{"formula": "KAlH2", "sg": "Cmcm", "xc": "WC", "volume [Å³/atom]": 19}
{"formula": "ordered In₁.₅Al₀.₅S₃", "sg": "Cm", "case": "[100]–[010] shear strain: +1.2%", "xc": "r2SCAN+D3(BJ)", "remark": "doubtful: the cells may differ in a second way, such as a distortion that only some of them made, so their differences needn't come from the stated change", "mean nearest-neighbour distance [Å]": 2.426, "shortest center-to-vertex distance in the In coordination polyhedron [Å]": 2.482, "longest In bond length in the first coordination shell [Å]": 2.924}
{"formula": "BPt₃Y", "sg": "P4mm", "xc": "PET-OMAD-S (machine-learned potential)", "volume [Å³/atom]": 15}
{"formula": "AgCuHfSe3", "sg": "Cmcm", "xc": "r²SCAN", "heat of formation [eV/atom]": -0.8}